Q: What does HSE06 on r²SCAN+rVV10 geometries give for zinc blende Al0.67Sc0.33N with Gd on 2.08% of the cation sites (stress-free, one quasi-random Al31Sc16GdN48 cell) (remark: not checked against measurements; 4f levels left out)?
A: The valence-band-edge shift from the wurtzite phase, referenced to the anions is 0.03 eV and the ΔCBM vs. wurtzite, anion alignment is -0.67 eV.

Q: What does HSE06-D3(BJ)//r²SCAN+rVV10 give for the reaction Mg(NH3)2* + 2 Cl* → Mg vacancy + MgCl2(NH3)2(g) at a top Mg atom (originally bonded to 5 Cl) on MgCl₂ surface with (10-14) orientation (1.56 nm² supercell) (remark: not checked against measurements; a state may be metastable)?
A: The energy cost of releasing the etch product from the surface into the gas phase is 2.94 eV.

Task: estimate the r²SCAN ΔSCF on r²SCAN+rVV10 geometries result for a surface O atom (bonded to Ti; accepting an H bond from N, accepting 2 H bonds from O; 0.2 Å below the adsorbate-free surface's top heavy atom) beside reacted BuNH2 (turned into C4H12N (with H from the slab, with no bond to the surface)) on (001)-oriented anatase TiO₂ after surface hydroxylation (4.7 × 10¹⁴ terminal OH groups/cm²) (adsorption density 0.78 nm⁻²) (remark: the real surface's full reconstruction is left out; other products may be lower).
Answer: O 1s XPS peak position on a binding-energy scale zeroed at the adsorbate-free surface's vacuum level and calibrated with one measured line 535.28 eV, oxygen 1s core-electron binding energy shift (ΔCEBE) from the same level in the substrate -0.38 eV, initial-state contribution to the O 1s core-level shift relative to the substrate peak -0.70 eV and final-state (screening) contribution to the O 1s binding energy shift from the substrate line 0.32 eV

Q: What does LAK on r²SCAN geometries give for an In atom (bonded to 5 O; 2.68 Å from the defect) at interstitial H (charge -1; as a hydroxyl; nearest metals Zn at 2.4 Å, Ga at 2.4 Å, Zn at 2.5 Å, In at 2.7 Å and In at 2.8 Å) in amorphous InGaZnO4 (remark: such values missed their lab check, which had only other elements; a learned potential made the glass; metals trap two of the electrons, and in HSE06 such forms are almost never as stable as charge +1)?
A: The C_Q(¹¹⁵In) is -329 MHz.

Task: estimate the r²SCAN+rVV10 result for a free-standing (110) film of 8 cation layers cut from polar orthorhombic (Pca21) HfO2 (polar axis c, with 3 H2O taken up on each face per 36 Å² cell) (remark: the same calculation in HSE06 missed its lab check; sensitive to the arrangement of H; the k-mesh can miss a band edge).
Answer: ionisation energy from the bulk band edge (mean of both faces) 5.80 eV

Task: estimate the transition-state theory on r²SCAN+rVV10 result for a single Rh adatom on graphene (remark: this method missed its lab check on barriers; only a scale, as the barrier is under 3 kT).
Answer: k_hop per path along the easiest direction (T = 250 °C) 9.9e+10 s⁻¹ and k_hop per path along the easiest direction (T = 400 °C) 1.8e+11 s⁻¹

Q: What does ωB97M(2) with measured sublimation enthalpies give for the reaction Ru(PhEt)(chd)(g) + 8 O2(g) → Ru(s) + C6H6(g) + 8 CO2(g) + 6 H2(g) (PhEt: ethylbenzene, chd: 1,3-cyclohexadiene) (remark: the same calculation in ωB97M-V missed its lab check)?
A: The ΔHr at 298 K is -32.70 eV.

Q: What does RPBE + dilute-defect thermodynamics give for Al₃V intermetallic [I4/mmm] (off-stoichiometric, +0.2 at.% V, Strukturbericht D0_22) (remark: the same calculation in r2SCAN missed its lab check on diffusion in compounds; a lower path may exist; uses lower magnetic states in which it wasn't relaxed)?
A: The Q2V,eff (⟂ c, 300 °C), E_f,2V + Em,2V is 5.08 eV.

Q: What does ωB97M-V//ωB97X-D3(BJ) give for gaseous NbCl3 (name: niobium trichloride)?
A: The cation relaxation energy (E_relaxed − E_neutral geometry) is -0.26 eV and the negative-ion energy change on relaxing from the neutral's geometry is -0.34 eV.

Task: estimate the r²SCAN+rVV10 result for HfCp2Me2 adsorbed on bare TiN(100) (associative (non-dissociative) adsorption at 0.86 nm⁻²) (remark: the program warned about an electronic state).
Answer: E_def(surface) 0.04 eV, distortion energy of the adsorbate, E_dist,ads 0.05 eV, interaction energy of adsorbate and substrate frozen in their adsorbed geometries -1.08 eV and nonlocal correlation contribution to the adsorption energy (dispersion) -0.65 eV

Q: What does HSE06 give for Si substitutional at the Mo site of freestanding single-layer 2H-MoSe₂ (remark: not checked against measurements)?
A: The formation energy when neutral (from diamond-structure Si and bcc Mo) is 3.96 eV.

Task: estimate the B2GP-PLYP-D3(BJ)//ωB97X-D3(BJ) result for the gas-phase dissociation SiMe(OMe) → SiMe + OCH3 (remark: not checked against measurements).
Answer: bond strength (BDE, 0 K) 4.71 eV

Task: estimate the PBEsol result for wurtzite Ga0.75Sc0.25N with compensating vacancies on 4.17% of the cation sites and compensating vacancies on 4.17% of the N sites (stress-free, one quasi-random Ga34Sc12N46 cell, single domain) (remark: the same calculation in r2SCAN+rVV10 missed its lab check).
Answer: piezoelectric coefficient d33 6.5 pm/V, piezoelectric coefficient d31 -4.2 pm/V, piezoelectric coefficient d15 -8.2 pm/V and film piezoelectric modulus d33,f under substrate clamping, along c 3.49 pm/V

Task: estimate the PBEsol result for a single Os adatom on 1L-MoS₂ (remark: the same calculation in r2SCAN+rVV10 missed its lab check on metal adatoms).
Answer: ΔE_ads from the free atom (negative = exothermic) -3.794 eV

Q: What does r2SCAN give for an O atom (bonded to 1 In and 3 Zn; 3.76 Å from the defect) at interstitial H (charge +1; as a hydroxyl; nearest metals Zn at 2.5 Å, Zn at 2.5 Å, Zn at 2.5 Å, Zn at 2.6 Å and Zn at 2.7 Å) in amorphous In-Zn mixed oxide with a molar In-to-Zn ratio of 1:5 (remark: such values missed their lab check; a learned potential made the glass)?
A: The C_Q (e²qQ/h) of ¹⁷O is 2.14 MHz and the EFG asymmetry parameter η is 0.61.

Experimentally, Si (Fd-3m) has a defect level below the conduction band of 0.3 eV (for Se, double donor, D0 to D+, DLTS) and a defect level below the conduction band of 306.7 meV (for Se, donor, optical ionisation energy).
Q: What does G₀W₀@r²SCAN + r²SCAN relaxation energies give for Se on a lattice site in diamond cubic Si [Fd-3m] (remark: not converged with the cell's size; not checked against measurements)?
A: The (+1/+2) CTL above the VBM is 0.56 eV and the (0/+1) CTL above the VBM is 1.03 eV.

Q: What does ωB97M-V without VV10//ωB97X-D3(BJ) give for gaseous GaMe3(OMe2) (name: (dimethyl ether)trimethylgallium) (remark: not checked against measurements)?
A: The α_iso (static, electronic) is 15.0 Å³.

Task: estimate the r²SCAN+rVV10//rev-vdW-DF2 result for Co(CH3NC(CH3)NCH2) adsorbed on Co(0001) (remark: the same calculation in rev-vdW-DF2 missed its lab check).
Answer: formation energy w.r.t. Co(s) + CH₄(g) + NH₃(g) + H₂(g) 4.77 eV

Task: estimate the transition-state theory on r²SCAN+rVV10 (no better than guessing on published processes) result for the initial uptake of MoCl5 after the inhibitor butylphosphonic acid (100 Pa; a layer with a one-molecule gap in each cell wherever it stays) on clean Mo(110) compared with amorphous SiO₂ with an OH density of 4.1 nm⁻² (P_prec = 10 Pa) (remark: this method missed its lab check on sticking probabilities; first steps on ideal surfaces, not a film's selectivity; one patch of a glass that a learned potential made; the slab has a lower form; this approach missed its lab check on selectivity).
Answer: lg of the substrate-to-substrate uptake rate ratio, Mo(110) divided by SiO₂, T = 250 °C 0.9

Q: What does rev-vdW-DF2 give for CHCN adsorbed on the Al-terminated RuAl(100) surface?
A: The shortest C–Al bond length between adsorbate and surface is 2.16 Å, the shortest N–Al bond length between adsorbate and surface is 1.97 Å, the intra-adsorbate C–H bond length is 1.09 Å, the r(C–C) within the adsorbate is 1.36 Å and the intra-adsorbate C–N bond length is 1.21 Å.

Q: What does ωB97X-D3(BJ) give for gaseous SiMe3Br⁻ (doublet, in loosely held pieces, anion of: bromotrimethylsilane) (remark: the ion is at best metastable)?
A: The Hirshfeld partial charge on silicon is 0.23 e, the Hirshfeld partial charge on bromine is -0.77 e, the Hirshfeld atomic spin population of silicon is 0.73 and the Hirshfeld atomic spin population of bromine is 0.00.

Task: estimate the r2SCAN result for an O vacancy in amorphous Ga-Zn oxide (Ga:Zn = 2:1) (168-atom sample no. 3) (remark: a learned potential made the glass; not checked against measurements; the RPA puts such levels lower in energy).
Answer: trap depth below EC of the (+2/0) level, with the energetically preferred site taken for each charge -0.17 eV

Q: What does r2SCAN give for an O atom (bonded to 1 In and 3 Zn; 2.98 Å from the defect) at an O vacancy (charge 0; the missing O was bonded to 2 In and 2 Zn; nearest metals In at 2.0 Å, Zn at 2.0 Å, Zn at 2.1 Å, In at 2.4 Å and Zn at 3.4 Å) in amorphous In-Zn mixed oxide with a molar In-to-Zn ratio of 1:2 (remark: such values missed their lab check; a learned potential made the glass; it may ionize in a larger cell; the sign means little, as η is near 1)?
A: The C_Q (e²qQ/h) of ¹⁷O is -1.84 MHz and the EFG asymmetry parameter η is 0.93.

Q: What does r²SCAN on r²SCAN+rVV10 geometries give for a surface Ir atom (bonded to O and 9 Ir, and to O of the adsorbate; 1.1 Å below the adsorbate-free surface's top heavy atom; one of 2 alike) beside intact adsorbed O2 on Ir(111), with a quarter layer of O in fcc hollows (2×2) (coverage 0.98 per nm²)?
A: The Bader effective charge of iridium in the ground state is 0.41 e and the final-state Bader charge of Ir, including the core-hole charge is 0.23 e.